formula  symmetry  system  method  remark  result
Ca3InNSb2  Immm  Si substituting for Sb, 1 in 10  DFT-LDA  doubtful: it includes the strain energy of another functional's geometry  substitutional energy 1.93 eV
Ti6NbMoC4  R3m  -  vdW-DF2  -  density of electronic states g(E) within roughly 0.4 eV on either side of the Fermi level 0.761 states/eV per atom
trilayer nickelate La4Ni3O8  -  chlorine dopant on a nickel site (site 2 of 2), site fraction 1/6  r2SCAN+rVV10  -  density of electronic states g(E) within roughly 0.4 eV on either side of the Fermi level 0.200 states/eV per atom; spin polarisation of the electronic states near the Fermi level -45.26 %; net spin magnetic moment per cell 3.499 μB; highest spin moment of any atom 1.447 μB
Ga6AlAs4Sb3  P1  neutral interstitial aluminum, relative to the pure elements, supercell of 28 atoms  DFT-LDA  doubtful: it includes the strain energy of another functional's geometry  E_form 2.13 eV